At the r²SCAN+rVV10 level, the reaction Si-O + HBr → Si-Br + H-O of one molecule with one Si-O bond in organosilicate glass (SiCOH) with two methyl groups to three Si (modelled as Si27C18O45H54) (at one 1.61 Å bond picked as typical, with the attacked Si bonded to 4 O, and the leaving O to 2 Si at an angle of 145° to the bond, at the transition state) (remark: the glass is a bond-switching model) shows a Si(attacked)–O(leaving) distance of 2.03 angstrom, a Si–Br distance (attacked atom to the molecule's Br) of 2.40 angstrom, a distance between the Br of the molecule and the transferred H of 2.16 angstrom and a separation between the departing oxygen and the hydrogen being transferred of 0.98 angstrom.